Calculations on the (110) face of monoclinic Ge4 Mo3 Y2 in #14 with r²SCAN yield an electron work function of 2.92 eV.

Calculations on the (130) face of orthorhombic In1 Te2 in #63 with r²SCAN yield an electron work function of 5.23 eV.

With r²SCAN+rVV10, we obtain for the (001) face of orthorhombic Dy5 Sb2 in #63 an electron work function of 3.27 eV.

With r²SCAN+rVV10, we obtain for the (100) face of tetragonal Bi1 La4 Te7 in #111 an electron work function of 4.09 eV.

With r²SCAN, we obtain for the (113) face of tetragonal Ta1 W7 in #123 an electron work function of 4.47 eV.

Calculations on the (111) face of orthorhombic Be2 Tl1 Zr2 in #65 with r²SCAN yield an electron work function of 4.17 eV.

Calculations on the (11-1) face of triclinic Bi1 Hg8 in #2 with r²SCAN+rVV10 yield an electron work function of 4.29 eV.

With r²SCAN+rVV10, we obtain for the (01-15) surface of NaSn2As2 in R-3m an electron work function of 4.63 eV.

With r²SCAN+rVV10, we obtain for the (210) face of tetragonal Al1 Sc2 Si2 in #127 an electron work function of 4.41 eV.

With r²SCAN, we obtain for the (011) surface of Sc5In2O2 in Imma an electron work function of 3.54 eV.

With r²SCAN, we obtain for the (111) face of orthorhombic La1 Pt1 Si2 in #63 an electron work function of 3.97 eV.

Calculations on the (110) face of tetragonal Ag3 Zr2 in #129 with r²SCAN yield an electron work function of 4.22 eV.

With r²SCAN, we obtain for the (0001) face of rhombohedral Cr1 Mn3 Se6 in #148 an electron work function of 5.86 eV.

With r²SCAN, we obtain for the (112) surface of ScHf3 in Cmcm an electron work function of 3.54 eV.

With r²SCAN+rVV10, we obtain for the (100) surface of ScNi4In in F-43m (no spin) an electron work function of 3.67 eV.

Calculations on the (11-3) face of monoclinic Ag2 Ba2 Sn1 in #15 with r²SCAN+rVV10 yield an electron work function of 2.79 eV.

With r²SCAN, we obtain for the (010) face of orthorhombic Mo1 Ta2 Ti1 in #71 an electron work function of 4.73 eV.

Calculations on the (021) face of orthorhombic B1 Nb1 Os1 in #55 with r²SCAN yield an electron work function of 4.44 eV.

Calculations on the (041) face of orthorhombic B4 Eu1 Ru1 in #55 with r²SCAN yield an electron work function of 3.72 eV.

With r²SCAN, we obtain for the (010) face of orthorhombic Sn2 Y1 in #65 an electron work function of 4.39 eV.

With r²SCAN, we obtain for the (110) face of tetragonal C5 Y3 in #123 an electron work function of 2.26 eV.

Calculations on the (311) face of C15 Laves phase TaV2 with r²SCAN yield an electron work function of 4.05 eV.

Calculations on the (110) face of cubic Na1 Tl1 in #227 with r²SCAN yield an electron work function of 3.15 eV.

With r²SCAN, we obtain for the (331) face of cubic Ga1 Rh2 Ta1 in #225 an electron work function of 4.83 eV.